Simulation summary

Compound  Space group  System  Theory  Remark  Result
β-ditantalum nitride  -  -  optPBE-vdW  -  DOS near EF (about ±0.2 eV) 0.359 states/eV per atom
Ru-Pt compound Ru3Pt  #44  -  r2SCAN+rVV10  -  DOS near EF (about ±0.2 eV) 1.028 states/eV per atom; mean Fermi velocity ⟨vF⟩ 4.072 10⁵ m/s
RuAgCu2  P2/m  -  WC  -  DOS near EF (about ±0.2 eV) 0.450 states/eV per atom; mean Fermi velocity ⟨vF⟩ 4.798 10⁵ m/s
Co2RuSi2 (cobalt ruthenium silicide)  #160  -  DFT-LDA  -  DOS near EF (about ±0.2 eV) 0.921 states/eV per atom; spin polarization near the Fermi level -15.53 %; maximum site-projected spin moment 0.380 Bohr magnetons
Ti-Rh compound Ti2Rh  #139  under 2.5 GPa pressure  DFT (r2SCAN)  -  DOS near EF (about ±0.2 eV) 0.410 states/eV per atom; mean Fermi velocity ⟨vF⟩ 4.559 10⁵ m/s
VHg5Ag2  I4/mmm  -  hybrid DFT (HSE06)  -  DOS near EF (about ±0.2 eV) 0.271 states/eV per atom; spin polarization near the Fermi level -12.06 %; maximum site-projected spin moment 3.185 Bohr magnetons
copper(II) selenide  #87  using the AuSe cell parameters  vdW-DF-cx  -  DOS near EF (about ±0.2 eV) 0.464 states/eV per atom
Ti-Nb compound Ti2Nb5  #12  using the Ti2Mo5 cell parameters  DFT (r2SCAN)  -  DOS near EF (about ±0.2 eV) 1.437 states/eV per atom
Ru-Ni-Pt compound RuNi3Pt2  #156  using the RuNi3Cu2 cell parameters  DFT (r2SCAN)  -  DOS near EF (about ±0.2 eV) 1.053 states/eV per atom; spin polarization near the Fermi level -40.85 %; maximum site-projected spin moment 0.782 Bohr magnetons
Ti4Ag3  I4/mmm  -  DFT (r2SCAN)  -  DOS near EF (about ±0.2 eV) 0.521 states/eV per atom
Pt2Ge3Se5  #166  under 12 GPa pressure  v2-sregTM  doubtful  DOS near EF (about ±0.2 eV) 0.387 states/eV per atom
Sr2Zn3Ga4Pb  P-4m2  +0.8% uniaxial strain along [110]  DFT (PBEsol)  -  DOS near EF (about ±0.2 eV) 0.335 states/eV per atom; energy relative to the unstrained structure 0.315 meV per atom; applied uniaxial stress (σ > 0 for tension) 0.648 GPa